Relaxed structures from a DFT study of interstitial Zn at the Al core of the 30° Shockley partial in AlSb (F-43m)

They can include metastable forms and reference structures, such as a clean host or a free molecule. Learned potentials proposed many of the starting structures, and made any amorphous part.

The defect in the dipole's cell (Al288Sb288Zn), relaxed in r2SCAN:
577
Lattice="23.3494 -21.4254 1.0394 22.1577 21.4254 -0.9375 0 0 17.4789" pbc="T T T"
Sb 13.61 10.244 -0.394
Al 16.151 11.134 -0.261
Al 31.292 11.14 -0.331
Sb 18.729 6.686 -0.21
Sb 26.309 6.669 -0.181
Al 21.259 7.566 -0.177
Al 28.824 7.555 -0.24
Sb 21.228 10.24 -0.191
Sb 28.788 10.227 -0.243
Al 23.753 11.125 -0.187
Sb 16.178 13.815 -0.232
Al 18.717 14.702 -0.157
Al 26.27 14.69 -0.181
Al 18.801 4.015 -0.138
Al 26.386 3.997 -0.121
Sb 23.752 13.8 -0.148
Sb 18.786 17.378 -0.062
Sb 26.296 17.365 -0.097
Al 24.002 0.436 0.039
Al 16.573 0.459 0.049
Al 21.324 18.285 -0.038
Sb 14.118 -0.486 0.138
Al 29.27 -3.125 0.249
Al 14.14 -3.167 0.301
Sb 31.875 -7.602 0.427
Al 11.682 -6.866 0.5
Sb 11.71 -4.236 0.509
Sb 34.408 -4.042 0.48
Sb 9.133 -7.63 0.641
Al 34.415 -6.724 0.573
Al 6.64 -3.149 0.772
Al 36.925 -3.032 0.822
Sb 6.696 -0.456 0.932
Al 4.246 0.486 1.044
Sb 44.898 -0.46 1.165
Al 42.399 0.452 1.234
Sb 4.606 3.143 1.321
Sb 37.21 -0.39 1.382
Al 7.175 4.01 1.396
Sb 7.234 6.689 1.498
Al 37.581 4.085 1.619
Sb 37.618 6.747 1.655
Al 9.787 7.543 1.707
Sb 12.44 3.075 1.828
Sb 35.075 3.255 1.807
Al 32.586 7.619 1.801
Sb 32.566 10.28 1.829
Al 12.349 11.145 1.779
Sb 14.911 6.682 1.872
Sb 30.094 6.677 1.934
Sb 17.428 10.249 1.936
Al 27.529 11.115 1.95
Sb 10.436 -0.668 1.998
Al 14.969 4.006 1.955
Al 30.162 4 1.998
Sb 22.525 6.674 2.016
Al 17.447 7.571 1.961
Al 25.047 7.558 2.005
Sb 25.011 10.231 1.994
Al 19.961 11.133 1.992
Sb 19.975 13.81 2.031
Sb 27.518 13.787 1.986
Al 22.503 14.7 2.048
Sb 32.764 -0.479 2.101
Sb 20.076 3.117 2.069
Sb 27.655 3.106 2.066
Al 22.599 4.001 2.08
Sb 22.557 17.376 2.14
Al 25.08 18.283 2.115
Sb 25.304 -0.458 2.218
Al 20.239 0.449 2.245
Al 27.817 0.434 2.176
Sb 17.731 -0.447 2.294
Al 12.821 0.449 2.255
Sb 20.399 -18.292 2.396
Al 22.919 -17.388 2.358
Sb 22.989 -14.712 2.442
Sb 22.927 -4.012 2.377
Al 17.876 -3.12 2.406
Al 25.449 -3.128 2.382
Al 17.971 -13.799 2.505
Al 25.516 -13.823 2.454
Sb 17.974 -11.129 2.533
Sb 25.54 -11.146 2.485
Al 28.072 -10.263 2.534
Al 20.491 -10.244 2.485
Sb 20.468 -7.571 2.467
Sb 28.063 -7.585 2.506
Al 22.988 -6.685 2.451
Sb 15.375 -4.029 2.501
Sb 30.545 -4.019 2.487
Al 15.418 -6.704 2.551
Al 30.596 -6.697 2.588
Al 10.397 -3.282 2.62
Al 33.073 -3.106 2.567
Al 35.062 0.719 2.629
Sb 33.163 -11.188 2.696
Al 12.933 -10.286 2.674
Sb 12.918 -7.623 2.711
Sb 35.729 -7.593 2.775
Al 7.87 -6.755 2.84
Sb 7.883 -4.09 2.905
Al 38.264 -6.68 2.978
Sb 38.295 -3.997 3.008
Al 8.161 0.458 3.001
Al 40.861 -3.143 3.164
Sb 3.08 -0.46 3.237
Al 0.587 0.46 3.299
Sb 41.154 -0.473 3.398
Al 38.673 0.445 3.53
Sb 8.501 3.083 3.564
Sb 38.813 3.136 3.762
Al 11.078 3.911 3.946
Sb 11.074 6.613 3.921
Al 36.364 7.615 3.859
Al 33.869 4.18 4
Sb 33.827 6.819 3.993
Al 13.612 7.545 4.038
Sb 13.616 10.235 3.987
Al 31.306 11.141 4.033
Al 28.833 7.567 4.123
Sb 28.795 10.239 4.123
Al 16.15 11.143 4.109
Sb 16.169 13.828 4.135
Sb 16.256 3.115 4.181
Sb 31.43 3.099 4.166
Al 18.791 4.004 4.235
Al 26.388 3.998 4.244
Sb 18.723 6.678 4.161
Sb 26.319 6.672 4.185
Al 21.254 7.563 4.194
Sb 21.229 10.239 4.178
Al 23.755 11.127 4.183
Sb 23.764 13.805 4.22
Al 18.71 14.705 4.218
Al 26.285 14.698 4.187
Al 31.532 0.399 4.309
Sb 23.876 3.11 4.273
Sb 18.765 17.382 4.309
Sb 26.34 17.378 4.268
Al 21.302 18.283 4.336
Sb 21.537 -0.451 4.417
Sb 29.027 -0.463 4.405
Al 24.042 0.44 4.394
Al 16.408 0.451 4.447
Sb 24.164 -18.287 4.537
Al 19.156 -17.381 4.6
Al 26.7 -17.384 4.553
Sb 26.778 -14.708 4.642
Al 21.733 -13.814 4.635
Sb 24.254 -7.577 4.646
Sb 19.149 -4.015 4.587
Sb 26.722 -4.022 4.594
Al 21.659 -3.122 4.554
Al 29.246 -3.126 4.636
Sb 13.878 -0.467 4.565
Sb 19.216 -14.705 4.674
Al 29.318 -13.824 4.712
Sb 21.748 -11.138 4.668
Sb 29.356 -11.141 4.732
Al 16.717 -10.25 4.73
Al 24.272 -10.251 4.667
Sb 16.695 -7.581 4.72
Al 19.207 -6.687 4.654
Al 26.782 -6.696 4.676
Al 14.097 -3.137 4.675
Sb 14.211 -11.155 4.827
Sb 31.914 -7.56 4.796
Sb 34.488 -3.916 4.798
Al 31.898 -10.255 4.853
Al 11.623 -6.692 4.877
Al 34.45 -6.622 4.902
Sb 11.588 -3.995 4.893
Sb 9.127 -7.616 5.01
Al 6.707 -3.155 5.136
Al 37.08 -3.103 5.231
Sb 6.975 -0.472 5.242
Al 35.119 0.722 5.241
Al 4.446 0.457 5.375
Sb 44.824 -0.461 5.561
Al 42.327 0.452 5.635
Sb 37.432 -0.475 5.711
Sb 4.639 3.129 5.679
Al 7.195 4.005 5.745
Sb 7.247 6.687 5.855
Al 37.605 4.1 5.961
Sb 37.626 6.759 6.027
Sb 35.118 3.242 6.13
Al 9.795 7.549 6.068
Al 12.343 11.173 6.138
Sb 12.4 3.049 6.221
Al 32.576 7.634 6.202
Sb 32.562 10.291 6.212
Al 14.947 3.979 6.336
Al 30.15 4.005 6.331
Sb 14.901 6.661 6.25
Sb 30.088 6.682 6.302
Al 17.439 7.561 6.331
Sb 17.426 10.241 6.302
Al 27.528 11.112 6.319
Sb 20.083 3.118 6.436
Sb 27.645 3.108 6.435
Al 22.604 4.002 6.448
Sb 22.528 6.674 6.384
Al 25.049 7.556 6.37
Sb 25.01 10.229 6.363
Al 19.961 11.127 6.36
Sb 19.98 13.805 6.394
Sb 27.513 13.782 6.361
Al 22.507 14.699 6.412
Sb 32.961 -0.397 6.463
Sb 22.566 17.376 6.495
Al 25.09 18.288 6.469
Sb 17.761 -0.453 6.595
Sb 25.272 -0.46 6.609
Al 20.26 0.449 6.577
Al 27.774 0.435 6.575
Al 22.909 -17.385 6.733
Sb 20.387 -18.293 6.769
Sb 22.986 -14.709 6.813
Al 25.513 -13.812 6.825
Sb 20.465 -7.57 6.845
Al 22.986 -6.686 6.826
Sb 15.378 -4.034 6.841
Sb 22.921 -4.013 6.755
Sb 30.589 -3.988 6.847
Al 17.878 -3.124 6.76
Al 25.441 -3.129 6.759
Al 12.666 0.431 6.808
Al 17.978 -13.794 6.874
Sb 17.976 -11.125 6.909
Sb 25.545 -11.135 6.854
Al 20.493 -10.242 6.859
Al 28.08 -10.25 6.906
Sb 28.08 -7.57 6.874
Al 15.423 -6.707 6.905
Al 33.124 -3.046 6.9
Al 12.931 -10.286 7.009
Sb 12.921 -7.626 7.005
Al 30.617 -6.672 6.953
Sb 33.166 -11.18 7.062
Sb 35.712 -7.555 7.126
Al 7.865 -6.765 7.219
Al 10.371 -3.277 7.195
Sb 7.861 -4.105 7.312
Al 38.259 -6.693 7.36
Sb 38.306 -4.011 7.452
Al 40.866 -3.131 7.547
Sb 3.128 -0.453 7.529
Al 0.63 0.462 7.614
Al 8.002 0.488 7.558
Sb 10.369 -0.66 7.812
Sb 41.06 -0.453 7.816
Al 38.555 0.479 7.949
Sb 8.462 3.116 7.955
Sb 38.788 3.154 8.132
Al 36.358 7.63 8.227
Al 11.055 3.928 8.328
Al 33.864 4.069 8.337
Sb 11.065 6.628 8.293
Sb 33.85 6.739 8.349
Sb 13.611 10.252 8.347
Al 13.604 7.557 8.404
Al 31.291 11.143 8.407
Sb 16.279 3.114 8.548
Sb 31.392 3.136 8.526
Sb 18.731 6.687 8.529
Al 28.823 7.558 8.493
Sb 21.229 10.241 8.548
Sb 28.788 10.229 8.494
Al 16.154 11.133 8.477
Sb 16.182 13.815 8.504
Al 31.604 0.472 8.602
Sb 23.871 3.108 8.646
Al 18.802 4.015 8.601
Al 26.386 3.997 8.617
Sb 26.309 6.67 8.558
Al 21.26 7.566 8.563
Al 23.754 11.125 8.553
Sb 23.752 13.8 8.592
Al 18.721 14.701 8.582
Al 26.27 14.69 8.559
Sb 26.296 17.365 8.643
Sb 29.097 -0.45 8.741
Sb 18.792 17.378 8.671
Al 21.33 18.285 8.699
Sb 21.489 -0.449 8.799
Al 24.001 0.437 8.777
Al 16.574 0.458 8.789
Sb 24.177 -18.287 8.897
Al 26.712 -17.385 8.908
Al 21.644 -3.12 8.926
Sb 14.119 -0.486 8.878
Al 19.147 -17.388 8.973
Sb 19.212 -14.709 9.046
Sb 26.784 -14.709 9.002
Al 21.731 -13.816 9.007
Sb 21.753 -11.139 9.038
Al 24.277 -10.249 9.037
Sb 24.264 -7.573 9.015
Al 19.193 -6.683 9.027
Al 26.793 -6.688 9.043
Sb 19.13 -4.01 8.96
Sb 26.741 -4.012 8.958
Al 14.14 -3.167 9.04
Al 29.271 -3.116 8.996
Al 29.326 -13.832 9.074
Sb 29.359 -11.147 9.099
Al 16.705 -10.247 9.101
Sb 16.678 -7.575 9.094
Sb 14.187 -11.127 9.197
Al 31.898 -10.254 9.222
Sb 31.911 -7.559 9.166
Al 11.682 -6.865 9.239
Sb 11.71 -4.235 9.248
Sb 34.463 -3.908 9.17
Al 34.444 -6.614 9.276
Sb 9.133 -7.628 9.38
Al 6.64 -3.149 9.512
Al 37.029 -3.069 9.637
Sb 6.697 -0.456 9.671
Al 4.249 0.488 9.784
Sb 44.903 -0.46 9.902
Al 42.405 0.451 9.965
Sb 37.197 -0.406 10.086
Sb 4.609 3.145 10.06
Al 7.176 4.014 10.135
Sb 7.237 6.694 10.237
Al 37.58 4.094 10.346
Sb 37.618 6.754 10.391
Al 9.789 7.55 10.445
Sb 35.072 3.276 10.537
Al 32.584 7.625 10.54
Al 12.343 11.174 10.508
Sb 12.44 3.075 10.567
Sb 14.912 6.682 10.61
Sb 32.565 10.285 10.569
Sb 10.437 -0.668 10.738
Al 14.969 4.006 10.694
Al 30.155 4.014 10.729
Sb 30.091 6.688 10.67
Al 17.448 7.571 10.7
Al 25.048 7.558 10.744
Sb 17.429 10.248 10.676
Sb 25.011 10.231 10.734
Al 19.962 11.132 10.732
Al 27.529 11.115 10.689
Sb 27.519 13.787 10.725
Sb 32.742 -0.451 10.844
Sb 20.077 3.118 10.809
Sb 27.653 3.108 10.805
Al 22.6 4.001 10.82
Sb 22.526 6.674 10.756
Sb 19.975 13.809 10.771
Al 22.503 14.7 10.788
Al 27.811 0.436 10.915
Sb 22.556 17.376 10.88
Al 25.08 18.283 10.856
Sb 25.3 -0.456 10.957
Sb 17.732 -0.448 11.034
Al 12.821 0.449 10.995
Al 20.239 0.45 10.984
Sb 20.403 -18.293 11.131
Al 22.922 -17.386 11.096
Sb 22.928 -4.011 11.117
Al 17.876 -3.12 11.146
Al 25.451 -3.126 11.123
Sb 22.991 -14.71 11.181
Al 17.972 -13.797 11.243
Al 25.519 -13.82 11.192
Sb 25.545 -11.142 11.224
Al 20.492 -10.243 11.224
Sb 20.469 -7.57 11.207
Sb 28.072 -7.579 11.244
Al 22.989 -6.684 11.19
Sb 15.375 -4.028 11.24
Sb 30.565 -4.008 11.224
Sb 17.975 -11.127 11.272
Al 28.078 -10.257 11.273
Al 15.418 -6.702 11.291
Al 30.606 -6.686 11.326
Al 33.092 -3.073 11.289
Al 35.059 0.731 11.307
Sb 33.165 -11.178 11.434
Al 12.932 -10.282 11.415
Al 10.397 -3.282 11.36
Sb 12.918 -7.62 11.451
Sb 35.714 -7.553 11.494
Al 7.871 -6.755 11.58
Sb 7.883 -4.09 11.645
Al 38.266 -6.699 11.718
Al 8.161 0.458 11.741
Sb 38.326 -4.019 11.797
Al 40.886 -3.142 11.901
Sb 3.081 -0.46 11.976
Al 0.589 0.46 12.037
Sb 41.154 -0.471 12.131
Al 38.669 0.436 12.194
Sb 8.5 3.084 12.303
Sb 38.809 3.127 12.48
Al 36.366 7.616 12.599
Al 11.077 3.911 12.684
Al 33.871 4.187 12.738
Sb 11.074 6.614 12.658
Sb 33.827 6.825 12.731
Sb 13.611 10.244 12.715
Al 13.609 7.55 12.771
Al 16.149 11.136 12.849
Al 31.306 11.141 12.775
Sb 16.256 3.114 12.92
Sb 31.422 3.129 12.903
Sb 18.724 6.678 12.901
Sb 26.318 6.673 12.926
Al 21.255 7.563 12.934
Al 28.832 7.569 12.864
Sb 21.229 10.239 12.918
Sb 28.795 10.241 12.864
Al 23.755 11.127 12.923
Sb 16.167 13.82 12.88
Al 26.285 14.697 12.928
Al 31.504 0.441 13.029
Sb 23.876 3.11 13.013
Al 18.792 4.004 12.975
Al 26.387 3.999 12.984
Sb 23.764 13.805 12.96
Al 18.707 14.701 12.958
Sb 26.339 17.378 13.009
Sb 29.018 -0.463 13.145
Al 24.041 0.44 13.135
Sb 18.764 17.379 13.056
Al 21.301 18.282 13.078
Sb 21.537 -0.451 13.158
Al 16.408 0.451 13.186
Sb 24.164 -18.287 13.277
Al 19.154 -17.386 13.331
Al 26.7 -17.383 13.292
Sb 19.149 -4.015 13.326
Sb 26.731 -4.019 13.33
Al 21.66 -3.122 13.293
Sb 13.879 -0.467 13.304
Sb 19.215 -14.708 13.411
Sb 26.779 -14.707 13.381
Al 21.732 -13.815 13.373
Sb 21.749 -11.138 13.406
Al 24.273 -10.251 13.405
Sb 24.256 -7.576 13.384
Al 19.207 -6.687 13.394
Al 26.786 -6.694 13.414
Al 14.097 -3.137 13.415
Al 29.26 -3.126 13.379
Al 29.319 -13.822 13.451
Sb 29.358 -11.139 13.471
Al 16.718 -10.25 13.469
Sb 16.695 -7.581 13.459
Sb 31.916 -7.555 13.536
Sb 34.488 -3.9 13.542
Sb 14.212 -11.154 13.566
Al 31.899 -10.251 13.594
Al 11.623 -6.692 13.618
Al 34.452 -6.611 13.649
Sb 11.588 -3.995 13.633
Sb 9.127 -7.616 13.75
Al 6.706 -3.155 13.876
Al 35.113 0.746 13.912
Al 37.07 -3.091 13.99
Sb 6.975 -0.472 13.981
Al 4.445 0.455 14.115
Sb 44.82 -0.46 14.296
Sb 37.444 -0.449 14.423
Al 42.324 0.456 14.372
Sb 4.637 3.127 14.419
Al 7.193 4.002 14.484
Sb 7.245 6.683 14.593
Al 37.609 4.086 14.692
Sb 37.628 6.748 14.762
Al 9.793 7.544 14.806
Sb 35.117 3.24 14.867
Al 32.579 7.63 14.945
Al 12.342 11.165 14.874
Sb 12.399 3.049 14.96
Sb 14.899 6.663 14.985
Sb 30.087 6.685 15.044
Sb 17.424 10.24 15.043
Sb 32.563 10.289 14.953
Al 14.946 3.981 15.073
Al 30.147 4.01 15.078
Sb 22.528 6.674 15.124
Al 17.438 7.561 15.07
Al 25.049 7.556 15.111
Sb 25.01 10.229 15.103
Al 19.959 11.127 15.1
Al 27.528 11.111 15.061
Sb 19.977 13.804 15.135
Sb 27.513 13.781 15.101
Sb 32.953 -0.392 15.189
Sb 20.083 3.117 15.176
Sb 27.645 3.109 15.176
Al 22.604 4.001 15.188
Al 22.505 14.699 15.152
Sb 22.564 17.376 15.238
Al 25.087 18.287 15.209
Sb 17.761 -0.453 15.335
Sb 25.273 -0.461 15.35
Al 20.261 0.449 15.317
Al 27.774 0.436 15.318
Sb 20.383 -18.29 15.506
Al 22.907 -17.386 15.471
Sb 22.923 -4.014 15.493
Al 17.878 -3.124 15.499
Al 25.444 -3.13 15.496
Al 12.665 0.431 15.547
Sb 22.984 -14.709 15.552
Al 17.977 -13.797 15.612
Al 25.511 -13.813 15.564
Sb 17.976 -11.127 15.647
Sb 25.544 -11.136 15.593
Al 28.078 -10.251 15.644
Al 20.492 -10.243 15.597
Sb 20.466 -7.571 15.583
Sb 28.079 -7.571 15.612
Al 15.424 -6.708 15.645
Al 22.986 -6.686 15.564
Sb 15.378 -4.035 15.581
Sb 30.605 -3.985 15.587
Al 12.933 -10.289 15.749
Sb 12.922 -7.628 15.745
Al 30.613 -6.67 15.692
Al 33.169 -3.058 15.689
Sb 33.163 -11.187 15.8
Sb 35.704 -7.568 15.872
Al 10.371 -3.277 15.935
Al 7.865 -6.766 15.96
Al 38.251 -6.701 16.104
Sb 7.861 -4.105 16.052
Sb 38.295 -4.019 16.193
Al 40.857 -3.136 16.294
Sb 3.123 -0.453 16.268
Al 8.001 0.487 16.297
Al 0.623 0.459 16.354
Zn 35.525 -1.374 16.469
Sb 10.369 -0.661 16.551
Sb 41.067 -0.458 16.555
Al 38.57 0.486 16.701
Sb 8.461 3.114 16.695
Sb 38.789 3.159 16.876
Sb 11.064 6.625 17.032
Al 36.362 7.619 16.966
Al 11.054 3.927 17.067
Al 33.869 4.055 17.086
Sb 33.853 6.728 17.09
Al 13.604 7.553 17.142
Sb 16.277 3.115 17.286
Sb 31.394 3.129 17.267
Al 31.609 0.466 17.354
Sb 23.872 3.107 17.386
Sb 29.102 -0.456 17.479
Sb 21.49 -0.45 17.539
Sb 24.171 -18.29 17.636
Al 26.707 -17.391 17.648
Al 19.148 -17.385 17.714
Sb 26.776 -14.717 17.741
Al 21.73 -13.816 17.747
Sb 19.131 -4.011 17.698
Sb 26.739 -4.015 17.697
Al 21.645 -3.121 17.664
Sb 19.212 -14.708 17.785
Al 29.317 -13.847 17.814
Sb 29.343 -11.166 17.839
Sb 21.752 -11.139 17.777
Al 16.705 -10.25 17.84
Al 24.275 -10.25 17.776
Sb 16.678 -7.578 17.833
Sb 24.262 -7.575 17.754
Al 19.193 -6.685 17.765
Al 26.791 -6.69 17.782
Sb 14.189 -11.135 17.936
Al 31.88 -10.286 17.961
